Compound, Case, Theory, Remark, "Molecular E_ads, negative for exothermic adsorption [eV]"
TiN(111) with θ(O) = 1 at the next N sites and θ(H) = 1/3 on top of the O, "WCl5 adsorbed, lateral cell area: 0.93 nm²", optB88-vdW//r2SCAN+rVV10, not checked against measurements; crowded by its periodic images; includes a surface proton's move; the adsorbed molecule is an ion, -1.45
clean W(110) surface, "MoOCl4 adsorbed on a full inhibitor layer of aniline (bound by aniline → C6H6N* + ½ H2; 2.7 per nm²), less one molecule per cell,, lateral cell area: 1.48 nm²", r2SCAN+rVV10, not checked against measurements, -6.29
OH-terminated amorphous HfO2 (6.7 OH nm⁻²), "tetraisopropoxohafnium adsorbed on a full inhibitor layer of bis(dimethylamino)dimethylsilane (bound by SiMe2(NMe2)2 + H* → SiC4H12N* + C2H7N; 1.7 per nm²), less one molecule per cell,, lateral cell area: 1.19 nm²", r2SCAN+rVV10, not checked against measurements; crowded by its periodic images; includes a rearrangement of the surface; one patch of a glass that a learned potential made, -1.83
Ru(0001) with a (2×2) overlayer of 0.25 ML O in hcp hollow sites, "HfCl4 adsorbed on a full inhibitor layer of (dimethylamino)trimethylsilane (bound by SiMe3(NMe2) → SiC3H9* + C2H6N*; 1.1 per nm²), lateral cell area: 1.76 nm²", optB88-vdW//r2SCAN+rVV10, "not checked against measurements; the inhibitors move aside, over an unknown barrier", -1.92
clean Mo(110) surface, "MoOF4 adsorbed on a full inhibitor layer of acetic acid (bound by AcOH → C2H3O* + O* + ½ H2; 3.9 per nm²), lateral cell area: 1.54 nm²", r2SCAN+rVV10, not checked against measurements, -1.98
OH-terminated a-MoO3 (4.1 OH/nm²) as a model for molybdenum native oxide, "bis(ethylbenzene)molybdenum adsorbed, lateral cell area: 1.46 nm²", HSE06-D3(BJ)//r2SCAN+rVV10, not checked against measurements; one patch of a glass that a learned potential made, -2.53
α-cristobalite SiO2(101) (Si-H coverage 4.9 nm⁻²), "bis(ethylbenzene)molybdenum adsorbed, lateral cell area: 1.63 nm²", r2SCAN+rVV10, not checked against measurements, -0.58
"Si(100)-(2×1), with one NH2 and one H on each dimer, and every NH2 on the same side of the row", "tricarbonyl(trimethylenemethane)ruthenium adsorbed on a full inhibitor layer of butanethiol (bound by BuSH + NH2* → C4H9S* + NH3; 3.4 per nm²), 1.18 nm² cell", r2SCAN+rVV10, not checked against measurements, -0.47
clean Cu(111) surface, "dicarbonyl(cyclopentadienyl)cobalt adsorbed on a full inhibitor layer of acetic acid (bound by AcOH → C2H3O2* + ½ H2; 6.7 per nm²), less one molecule per cell,, lateral cell area: 1.48 nm²", r2SCAN+rVV10, not checked against measurements, -0.69
"bare TaN(100) (cubic, distorted)", "MoO2Cl2 adsorbed on a full inhibitor layer of acetic acid (bound by AcOH → C2H3O2* + ½ H2; 5.2 per nm²), lateral cell area: 1.54 nm²", r2SCAN+rVV10, "not checked against measurements; the adsorbed precursor is ionized, so this holds only at about one per cell; the ideal slab's distortion is peculiar to this cell", -1.09
hydroxylated m-ZrO2(-111) slab carrying 4.5 bridging OH per nm², "tetrakis(dimethylamido)hafnium adsorbed on a full inhibitor layer of acetylacetone (enol) (bound by Hacac + OH* → C5H7O2* + H2O; 3.0 per nm²), less one molecule per cell,, lateral cell area: 1.33 nm²", ωB97M-V//r2SCAN+rVV10, not checked against measurements; the reference layer relaxed to a lower form, -1.16
clean Rh(111) surface, "tetrakis(dimethylamido)hafnium adsorbed on a full inhibitor layer of (dimethylamino)trimethylsilane (bound by SiMe3(NMe2) → SiC5H14N* + ½ H2; 2.0 per nm²), lateral cell area: 0.99 nm²", optB88-vdW//r2SCAN+rVV10, not checked against measurements; its electronic state is in doubt; r2SCAN+rVV10's magnetism here may be an artefact, -1.26
clean (111) face of CoSi2 exposing a Si-Co-Si triple layer, "tricarbonyl(trimethylenemethane)ruthenium adsorbed on a full inhibitor layer of aniline (bound by aniline → C6H6N* + H*; 3.6 per nm²), lateral cell area: 1.10 nm²", r2SCAN+rVV10, not checked against measurements, -0.63
amorphous Si3N4 with 4.3 NH2 and 4.3 NH per nm², "tetrakis(dimethylamido)hafnium adsorbed on a full inhibitor layer of pinacolborane (bound by HBpin + H* → BC6H12O2* + H2; 1.7 per nm²), less one molecule per cell,, 1.16 nm² cell", optB88-vdW//r2SCAN+rVV10, not checked against measurements; crowded by its periodic images; one patch of a glass that a learned potential made; the slab has a lower form, -1.46